r2SCAN meta-GGA run on Rh2GeSb (Pmc21) finished: unit-cell parameter a = 3.706 Å, b-axis length = 6.447 Å, unit cell dimension c = 5.700 Å, theoretical density = 9.759 g/cc, mean nearest-neighbour (NN) spacing = 2.485 Å
r2SCAN meta-GGA run on PtNiSi4 (R-3m) finished: ρph(300 K) in the ab plane = 17.89 uOhm cm, phonon-limited electrical resistivity ρc at room temperature = 22.79 uOhm cm, electron-phonon coupling constant λ = 0.438, electron MFP at room temperature = 8.476 nm
DSH run on Li3NbO4 (I4/mmm) finished: calculated direct gap Eg,dir = 3.621 eV
PBEsol+DMFT run on Zr5Mo2 (I4/mmm) finished: largest local d moment surviving at long times in the paramagnet = 0.212 μ_B, largest instantaneous d-shell magnetic moment = 1.778 μ_B, quasiparticle mass enhancement factor m*/mb = 1.060
r2SCAN meta-GGA run on Ag4TiTe4 (I-42m), -1.5% isotropic strain within the (110) plane finished: strain component in the direction normal to (110) = 1.388 %
r2SCAN meta-GGA run on MgZnO2 (P4/nmm), -1% biaxial strain in the (001) plane finished: mean atomic volume = 9.4 Å³ per atom
r2SCAN meta-GGA run on MgTlAlSeTe3 (P1) finished: softest optical mode frequency at q = 0 (negative if unstable) = 49.93 1/cm
GGA-PBEsol run on V4NiZn (P4/mmm) finished: DOS within ~0.4 eV of EF = 0.923 states/eV per atom, highest phonon frequency at q = 0 for the cell used in the calculation = 338.9 1/cm
r2SCAN meta-GGA run on TiNb5 (Cmmm), external pressure of 7.5 GPa (remark: without LO-TO splitting) finished: maximum zone-center phonon frequency (no LO-TO splitting) = 234 1/cm
r2SCAN meta-GGA run on SnTaF6 (Fm-3m) (remark: without LO-TO splitting) finished: maximum zone-center phonon frequency (no LO-TO splitting) = 493 1/cm
DFT-LDA run on TiAgF6 (P-1), +1.5% biaxial strain in the (001) plane, other dimensions held finished: maximum local spin moment = 0.568 μ_B
PBEsol+DMFT run on CuNb2S5O (P1) finished: largest local d moment surviving at long times in the paramagnet = 0.062 μ_B, largest instantaneous d-shell magnetic moment = 1.623 μ_B, quasiparticle mass enhancement factor m*/mb = 1.025